First-principles data

PBEsol ΔSCF on r2SCAN+rVV10 geometries gives a Cl atom (bonded to Ta; Cl-Ta 2.32 Å; one of 4 alike) of intact adsorbed TaCl5 on H-terminated Si(100)-(2×1) (one H per dimer atom) (0.85 nm⁻² coverage) (remark: not checked against measurements) a core-level Cl 2p3/2 binding-energy shift (relative to Cl bonded to Ta in gaseous TaCl5, a mean over 5 such atoms) of -2.16 eV.

RPBE ΔSCF on r2SCAN+rVV10 geometries predicts that a Cl atom (in Cl3Si; bonded to Si, and to Ti of the surface; one of 4 alike) of the adsorbed product of the step Si2Cl6 → SiCl3* + SiCl3* (SiCl3 = trichlorosilyl) on clean (100) surface of TiN (0.86 nm⁻² coverage) (remark: not checked against measurements; the product may have lower forms) has a core-level Cl 2p3/2 binding-energy shift (relative to Cl bonded to Si in gaseous Si2Cl6, after adding the adsorbate-free surface's work function) of -3.90 eV.

HSE06 ΔSCF on r2SCAN+rVV10 geometries gives a Cl atom (bonded to In, and to Hf of the surface) of intact adsorbed InCl3 on amorphous HfO2 bearing 6.7 OH groups per square nanometer (0.84 nm⁻² coverage) (remark: not checked against measurements; one small patch, and a learned potential made the glass) a core-level Cl 2p3/2 binding-energy shift (relative to Cl bonded to In in gaseous InCl3) of -2.63 eV.